First-principles data

formula  space group  method  B$_{0}$ [GPa]
GaIn$_{4}$BAs$_{6}$  #8  PET-OMat-S+D3(BJ) (machine-learned potential)  61
HfVInC  #164  PET-OMAD-S (machine-learned potential)  133
Cd5S2Te3  Imm2  Stillinger-Weber (force field)  49
Au2ZnSiS2Te2  C2  PET-OMat-S (machine-learned potential)  37